Calculated properties

a-SiO2 with an OH site density of 4.1 sites/nm², reaction C6H4N3* + H2O → benzotriazole + OH* at a full inhibitor layer of benzotriazole (bound by benzotriazole + OH* → C6H4N3* + H2O; 2.1 per nm²), 1.45 nm² supercell, gas pressure 10 Pa by transition-state theory on HSE06-D3(BJ)//r2SCAN+rVV10 (remark: r2SCAN+rVV10 missed its lab check on layers' densities and losses; one patch of a glass that a learned potential made; the slab has a lower form) -> Arrhenius desorption energy E_des of the gaseous product, T = 250 °C 0.70 eV, 250 °C desorption rate constant of the gaseous product, as log10(k/s⁻¹) 10.2
gaseous TiCp2, name: bis(cyclopentadienyl)titanium by ωB97M-V//ωB97X-D3(BJ) (remark: not checked against measurements) -> VIE 5.93 eV, adiabatic IP 5.84 eV
amorphous InGaZnO4 with a low mass density of 5.53 g cm⁻³, Ga atom (bonded to 4 O; 3.86 Å from the defect) at an O vacancy (charge +2; the missing O was bonded to 1 In, 1 Ga and 1 Zn; nearest metals Ga at 1.8 Å, Zn at 1.8 Å, In at 2.2 Å, Zn at 2.8 Å and Zn at 3.3 Å) by DFT-r2SCAN (remark: such values missed their lab check; a learned potential made the glass) -> ⁷¹Ga quadrupole coupling constant (C_Q) 20.2 MHz, asymmetry parameter of the nuclear quadrupole interaction 0.77
nickel monoaluminide [#221], In_Al, rich limits from the elemental reference phases or the onset of spontaneous vacancy formation, neglecting secondary compound phases by RPBE on r2SCAN geometries (remark: not checked against measurements) -> heat of solution of bulk indium at the Ni-rich limit 0.35 eV, heat of solution of bulk indium at the Al-rich limit 1.39 eV